{"compound": "SnGeCSi2", "space_group": "Cm", "method": "r²SCAN", "volume [A^3/atom]": 18.4}